Simulation summary

A (11-20) film of LaRhGe (about 8 Å thick (on the ordered crystal's own axes)) was studied in PBEsol, where its near-Fermi-level density of states (DOS, window half-width ≈ 0.2 eV) equals 0.724 states/eV per atom. Within HSE06, Ni2LaMgSi2 (space group P-3m1, #164) is found to have a near-Fermi-level density of states (DOS, window half-width ≈ 0.2 eV) of 0.483 states/eV per atom. Within HSE06, the (010) surface plane of Ga4Co2Zr3 (space group C2/m, #12) (8.1 Å film) is found to have a near-Fermi-level density of states (DOS, window half-width ≈ 0.2 eV) of 0.388 states/eV per atom. Ag2Pt5Mg (space group I4/mmm, #139) was studied in vdW-DF3-opt1, where its near-Fermi-level density of states (DOS, window half-width ≈ 0.2 eV) equals 0.783 states/eV per atom. The (110) surface plane of VZr2N2 (space group C2/m, #12) (4.1 Å film) was studied in r2SCAN, where its near-Fermi-level density of states (DOS, window half-width ≈ 0.2 eV) equals 0.531 states/eV per atom. The (010) surface plane of Ga2Zn2Ag7 (space group Imm2, #44) (17.6 Å film) was studied in r2SCAN+SOC, where its near-Fermi-level density of states (DOS, window half-width ≈ 0.2 eV) equals 0.279 states/eV per atom. The (110) surface plane of NiSbTe (space group P213, #198) (8.9 Å film) was studied in r2SCAN, where its near-Fermi-level density of states (DOS, window half-width ≈ 0.2 eV) equals 0.436 states/eV per atom. Within PBEsol, a film, in (110) orientation, of NbO (about 10 Å thick, with Sb for the outermost Nb) is found to have a near-Fermi-level density of states (DOS, window half-width ≈ 0.2 eV) of 0.537 states/eV per atom. A 2D slab of SnMnSe4 (space group C2/m, #12) (1 layer) was studied in r2SCAN+rVV10 (remark: doubtful: the average over energy may be far from the value at the Fermi level itself, and can even change the other way), where its near-Fermi-level density of states (DOS, window half-width ≈ 0.2 eV) equals 0.131 states/eV per atom and its spin polarization near the Fermi level equals 22.42 %. The (10-10) surface of LuPdAl (space group P-62m) (18.6 Å film) was studied in r2SCAN+rVV10, where its near-Fermi-level density of states (DOS, window half-width ≈ 0.2 eV) equals 0.621 states/eV per atom. The (10-11) surface plane of Al4Cu (space group R-3m, #166) (12.1 Å film) was studied in HISS, where its near-Fermi-level density of states (DOS, window half-width ≈ 0.2 eV) equals 0.290 states/eV per atom. The (100) surface plane of Ga2Ni2Ba (space group I4/mmm, #139) (10.4 Å film) was studied in PBEsol, where its near-Fermi-level density of states (DOS, window half-width ≈ 0.2 eV) equals 0.675 states/eV per atom.